Simulation summary

* GdPd2Si in Pnma, (100) surface, 11.0 Å film: HSE06 DOS within ~0.2 eV of E_F 0.420 states/eV per atom, DOS spin polarization near E_F -6.58 %, maximum local spin moment 7.144 Bohr magnetons